{"formula": "Ta-Nb compound Ta2Nb", "sg": "I4/mmm", "case": "(100)-oriented surface, 8.2 Å film", "xc": "r²SCAN", "average nearest-neighbor distance ⟨dNN⟩ [Å]": 2.755, "film thickness t from the outermost nuclear positions [Å]": 6.323, "minimum nearest-neighbour distance [Å]": 2.707}
{"formula": "Mg2HfZn3", "sg": "P4/mmm", "case": "(101) surface, 12.0 Å film", "xc": "r²SCAN", "average nearest-neighbor distance ⟨dNN⟩ [Å]": 2.797, "film thickness t from the outermost nuclear positions [Å]": 11.34, "minimum nearest-neighbour distance [Å]": 2.754}
{"formula": "Rh3In", "sg": "Pmmn", "case": "(100) surface, 4.5 Å film", "xc": "r²SCAN", "average nearest-neighbor distance ⟨dNN⟩ [Å]": 2.651, "film thickness t from the outermost nuclear positions [Å]": 2.914, "minimum nearest-neighbour distance [Å]": 2.590}
{"formula": "pyrite-type RuS2", "sg": "Pa-3", "case": "(110) surface, 7.9 Å film", "xc": "GGA-PBEsol", "average nearest-neighbor distance ⟨dNN⟩ [Å]": 2.202, "film thickness t from the outermost nuclear positions [Å]": 7.630, "minimum nearest-neighbour distance [Å]": 2.142}
{"formula": "MnBiO4", "sg": "I41/amd", "case": "(110) surface, 5.1 Å film", "xc": "r²SCAN", "average nearest-neighbor distance ⟨dNN⟩ [Å]": 1.776, "film thickness t from the outermost nuclear positions [Å]": 4.297, "minimum nearest-neighbour distance [Å]": 1.630}
{"formula": "Ti5Sb3 (titanium antimonide)", "sg": "I4/mcm", "case": "(101)-oriented surface, 4.8 Å film", "xc": "r²SCAN", "average nearest-neighbor distance ⟨dNN⟩ [Å]": 2.725, "film thickness t from the outermost nuclear positions [Å]": 3.218, "minimum nearest-neighbour distance [Å]": 2.599}
{"formula": "Fe-Co-Ni compound Fe2Co3Ni2", "sg": "C2/m", "case": "(100)-oriented surface, 7.7 Å film", "xc": "r²SCAN", "average nearest-neighbor distance ⟨dNN⟩ [Å]": 2.388, "film thickness t from the outermost nuclear positions [Å]": 6.740, "minimum nearest-neighbour distance [Å]": 2.362}
{"formula": "Ta-W-Mo compound TaW2Mo2", "sg": "R-3m", "case": "(0001)-oriented surface, 4.6 Å film", "xc": "r²SCAN", "average nearest-neighbor distance ⟨dNN⟩ [Å]": 2.476, "film thickness t from the outermost nuclear positions [Å]": 3.140, "minimum nearest-neighbour distance [Å]": 2.411}
{"formula": "Y-Fe-Al-Sn compound Y3FeAl3Sn2", "sg": "P-62m", "case": "(10-10)-oriented surface, 18.6 Å film", "xc": "r²SCAN", "average nearest-neighbor distance ⟨dNN⟩ [Å]": 2.734, "film thickness t from the outermost nuclear positions [Å]": 17.08, "minimum nearest-neighbour distance [Å]": 2.573}
{"formula": "Cu-Zn-Al compound CuZn2Al", "sg": "I4/mmm", "case": "(100)-oriented surface, 5.6 Å film", "xc": "r²SCAN", "average nearest-neighbor distance ⟨dNN⟩ [Å]": 2.606, "film thickness t from the outermost nuclear positions [Å]": 3.931, "minimum nearest-neighbour distance [Å]": 2.474}
{"formula": "Ti2InAl", "sg": "P4/mmm", "case": "(110) surface, 8.1 Å film", "xc": "r²SCAN", "average nearest-neighbor distance ⟨dNN⟩ [Å]": 2.811, "film thickness t from the outermost nuclear positions [Å]": 6.547, "minimum nearest-neighbour distance [Å]": 2.750}
{"formula": "TaSn2S6 (tantalum tin sulfide)", "sg": "C2/m", "case": "nanosheet, 1 layer", "xc": "r²SCAN+D3(BJ)", "average nearest-neighbor distance ⟨dNN⟩ [Å]": 2.501, "thickness between the outermost atoms [Å]": 3.002, "length of lattice vector a [Å]": 3.553, "b [Å]": 19.32}
{"formula": "Ni-Cu-In compound Ni2CuIn2", "case": "film, in (11-20) orientation,, about 8 Å thick (on the ordered crystal's own axes), with Al for the outermost In", "xc": "GGA-PBEsol", "average nearest-neighbor distance ⟨dNN⟩ [Å]": 2.429, "thickness between the outermost atoms [Å]": 6.290, "distance from a substituted site to the nearest host atom in the film [Å]": 2.283}
{"formula": "(100) Tl2MgSiSe4 surface", "sg": "I-42m", "case": "4.0 Å film", "xc": "HSE06", "average nearest-neighbor distance ⟨dNN⟩ [Å]": 2.582, "film thickness t from the outermost nuclear positions [Å]": 2.442, "minimum nearest-neighbour distance [Å]": 2.297}
{"formula": "Mg-Rh-In compound Mg2Rh3In", "sg": "P4/mmm", "case": "(110)-oriented surface, 4.4 Å film", "xc": "r²SCAN", "average nearest-neighbor distance ⟨dNN⟩ [Å]": 2.654, "film thickness t from the outermost nuclear positions [Å]": 2.716, "minimum nearest-neighbour distance [Å]": 2.605}
{"formula": "Hg3ZnSe4 (mercury zinc selenide)", "sg": "I-42m", "case": "(100)-oriented surface, 6.0 Å film", "xc": "r²SCAN", "average nearest-neighbor distance ⟨dNN⟩ [Å]": 2.447, "film thickness t from the outermost nuclear positions [Å]": 6.700, "minimum nearest-neighbour distance [Å]": 2.405}